Task: estimate the rev-vdW-DF2 result for the reaction AlH3(N(CH3)3)* → AlH3* + N(CH3)3* on Mo(110) precovered with 10.7 F per nm² (1.12 nm² surface supercell) (remark: this method missed its lab check on clean surfaces' barriers; the layer rearranges into a higher form than its reference, and a lower one may exist; an adsorbed state may be short-lived; it may split as it lands; the layer has a lower arrangement that the search missed; the barrier may be too high, as the path starts above the reactants' lowest state; only an estimate, as no saddle converged).
Answer: activation barrier from the adsorbed reactant 1.80 eV

Task: estimate the optB88-vdW//rev-vdW-DF2 result for the reaction Ru(CH2CHCHCH2)(PhEt)* → Ru(cyclo[C(CHCH3)CHCHCHCHCH])(CH2CHCHCH2)* + H* on Ru(0001) precovered with 7.5 H per nm² (1.59 nm² cell, PhEt: ethylbenzene) (remark: the same calculation in rev-vdW-DF2 missed its lab check on clean surfaces' barriers).
Answer: activation barrier from the adsorbed reactant 0.46 eV, energy of the transition state relative to the gas-phase reactant -2.58 eV and energy of the transition state less that on the clean surface, both relative to the gas 0.16 eV